[DFT-HSE06] La2VWN4 (P4/mmm), 1 + 1 superlattice: N(E) within ~0.4 eV of EF = 0.287 states/eV per atom